First-principles data

According to HSE06 on r2SCAN geometries, an In atom (bonded to 6 O; 3.67 Å from the defect) at an O vacancy (charge +2; the missing O was bonded to 3 In and 1 Zn; nearest metals In at 2.1 Å, Zn at 2.2 Å, In at 2.4 Å, In at 2.9 Å and Ga at 3.0 Å) in InGaZnO4 with an amorphous structure (remark: such values missed their lab check, which had only other elements; a learned potential made the glass) has a C_Q(¹¹⁵In) of 328 MHz.